First-principles data

monoclinic ordered GeS0.5Te0.5 (P21/m), (010) facet, 6.0 Å thick layer; PBEsol; specific surface energy: 0.39 J/m2
tetragonal Sr2BiF2 (I4/mmm), (101) facet, 3.9 Å thick layer; r2SCAN; specific surface energy: 0.59 J/m2
Pd3NiCu2 (P4/mmm), (110) surface, 8.3 Å film; PBEsol; specific surface energy: 1.83 J/m2
orthorhombic UBC (Cmcm), (100) facet, 5.4 Å thick layer; PBEsol+SOC (remark: doubtful: it includes the strain energy of another functional's geometry); specific surface energy: 2.99 J/m2
MgZn3O4 (P21/m), (010) surface, 7.5 Å film; rigid-ion Morse (force field); specific surface energy: 1.96 J/m2
monoclinic PdAuCu3 (C2/c), (001) facet, 6.5 Å thick layer; r2SCAN; specific surface energy: 1.35 J/m2
monoclinic RhBi2 (P21/c), (010) facet, 6.8 Å thick layer; MACE-MPA-0 (machine-learned potential); specific surface energy: 0.58 J/m2
tetragonal CoPt (I41/amd), (110) facet, 9.2 Å thick layer; EAM (force field); specific surface energy: 2.74 J/m2
Zr2ZnN (Cmcm), (100) surface, 6.5 Å film; r²SCAN+SOC (remark: doubtful: the cells may differ in a second way, such as a distortion that only some of them made, so their differences needn't come from the stated change); specific surface energy: 2.10 J/m2
Hf2Ta2C3 (R3m), (11-20) surface, 4.8 Å film; BEEF-vdW (remark: doubtful: it includes the strain energy of another functional's geometry); specific surface energy: 3.22 J/m2
orthorhombic BaLaSi2 (Cmcm), (100) facet, 6.8 Å thick layer; r2SCAN; specific surface energy: 0.98 J/m2
rhombohedral BaNiCu2 (R-3m), (11-20) facet, 6.2 Å thick layer; r2SCAN; specific surface energy: 0.99 J/m2
tetragonal FrNaH2 (P4/nmm), (100) facet, 4.5 Å thick layer; HSE06; specific surface energy: 0.18 J/m2
rhombohedral Pd3AuSn6 (R-3m), (11-20) facet, 4.4 Å thick layer; PBEsol; specific surface energy: 0.79 J/m2
tetragonal RuIr3 (P4/mmm), (110) facet, 3.8 Å thick layer; PBEsol; specific surface energy: 3.37 J/m2
rhombohedral Be2Zn3Se5 (R3m), (11-20) facet, 5.8 Å thick layer; PBEsol; specific surface energy: 0.45 J/m2
IrO2 (P42/mnm), (100) surface, 11.2 Å film; r2SCAN (remark: doubtful: it includes the strain energy of another functional's geometry); specific surface energy: 2.35 J/m2
tetragonal Ir5ZnAl4 (P4/mmm), (110) facet, 8.4 Å thick layer; r2SCAN; specific surface energy: 2.33 J/m2
tetragonal TiSiO4 (P-421m), (100) facet, 6.6 Å thick layer; HSE06; specific surface energy: 0.80 J/m2
Co2CuAl3 (P4/mmm), (101) surface, 13.4 Å film; MACE-MPA-0 (machine-learned potential); specific surface energy: 2.20 J/m2
SnS (P4/nmm), (001) surface, 11.5 Å film; HSE06 (remark: doubtful: it includes the strain energy of another functional's geometry); specific surface energy: -0.09 J/m2
monoclinic GdScO3 (P21/m), (010) facet, 7.7 Å thick layer; r2SCAN; specific surface energy: 1.19 J/m2
TaNiAl2 (P4/mmm), (110) surface, 10.0 Å film; SevenNet-l3i5 (machine-learned potential); specific surface energy: 1.78 J/m2
monoclinic AgOF (C2/m), (010) facet, 9.6 Å thick layer; r2SCAN; specific surface energy: 0.16 J/m2
Hf2Ta3 (C2/m), (001) surface, 5.8 Å film; HSE06 (remark: doubtful: it includes the strain energy of another functional's geometry); specific surface energy: 2.38 J/m2
hexagonal Rh2Sn3 (P63/mmc), (11-20) facet, 4.2 Å thick layer; r²SCAN+D3(BJ)-ATM; specific surface energy: 1.27 J/m2
rhombohedral Fe2O3 (R-3c), (0001) facet, 6.6 Å thick layer; PBEsol (remark: doubtful); specific surface energy: 1.40 J/m2 [measured: Fe2O3 (R-3c): mean surface energy 1.35 J/m² (300 K)]
hexagonal Ti6CoS2 (P-62m), (10-10) facet, 5.8 Å thick layer; MACE-MPA-0 (machine-learned potential); specific surface energy: 1.34 J/m2
SrTiO3 (P21/m), (010) surface, 7.7 Å film; HSE06; specific surface energy: 0.77 J/m2
SrB2C2 (P4/mbm), (100) surface, 8.1 Å film; HSE06 (remark: doubtful: it includes the strain energy of another functional's geometry); specific surface energy: 1.96 J/m2
orthorhombic ordered W0.75Mo0.25C (Imm2), (100) facet, 5.8 Å thick layer; HSE06 (remark: doubtful: it includes the strain energy of another functional's geometry); specific surface energy: 4.15 J/m2
orthorhombic FeCo5Ni12 (Cmmm), (100) facet, 10.4 Å thick layer; PBEsol; specific surface energy: 2.78 J/m2